{"compound": "Al3Ti2", "space_group": "R-3m, rhombohedral", "method": "DFT (PBEsol)", "remark": "doubtful", "D(E) averaged from about 0.2 eV below to about 0.2 eV above E_F [states/eV per atom]": 0.737}
{"compound": "Ta2W2Mo3", "space_group": "C2/m, monoclinic", "method": "r2SCAN meta-GGA", "lattice parameter a [Å]": 18.32, "b [Å]": 4.517, "c [Å]": 2.781, "crystallographic density D_x [g/cm3]": 14.77, "mean nearest-neighbour distance [Å]": 2.747, "β angle of the conventional unit cell [degrees]": 95.99}
{"compound": "ordered HfSi0.5Ge0.5", "space_group": "Pmmm, orthorhombic", "system": "on the lattice of Ti2SiGe", "method": "DFT-LDA", "D(E) averaged from about 0.2 eV below to about 0.2 eV above E_F [states/eV per atom]": 0.325}
{"compound": "SnCdS2", "space_group": "P-6m2, hexagonal", "system": "on the lattice of SnHgS2", "method": "rev-vdW-DF2", "mean nearest-neighbour distance [Å]": 2.555, "mean Cd-site bond distance (CN = 3) [Å]": 2.415}
{"compound": "TiNbSi4", "space_group": "Pmma, orthorhombic", "system": "-4.5% biaxial strain in the (001) plane", "method": "r2SCAN meta-GGA", "maximum first-shell bond length around silicon [Å]": 3.185, "(001) out-of-plane strain [%]": 3.961}
{"compound": "CrCl3", "system": "sheet, +3% biaxial strain in its plane", "method": "SevenNet-l3i5 (machine-learned potential)", "ΔE vs. the undeformed cell [meV per atom]": 10.96, "mean in-plane 2D stress (positive = tensile) [N/m]": 1.423}
{"compound": "ordered EuSe0.5Te0.5", "space_group": "P4/mmm, tetragonal", "method": "DFT (PBEsol)", "V/N [Å³ per atom]": 29.6}
{"compound": "alpha-SnSe", "space_group": "Pnma", "system": "+2.4% biaxial strain in the (100) plane, other dimensions held", "method": "DFT-LDA", "CBM effective mass [m₀]": 0.22}